Simulation summary

formula, symmetry, functional, result
NbGaO4, "C2/m, No. 12", SevenNet-l3i5 (machine-learned potential), ΔE_f -2.26 eV atom⁻¹
InY2P, "C2/m, No. 12", DFT-HSE06, density of electronic states g(E) within roughly 0.4 eV on either side of the Fermi level 0.391 states/eV per atom
Mg3Cd2O5, C2/m, DFT-HSE06, ΔE_f -2.02 eV atom⁻¹
V3S2, "I4/mmm, No. 139", rVV10, ΔE_f -0.76 eV atom⁻¹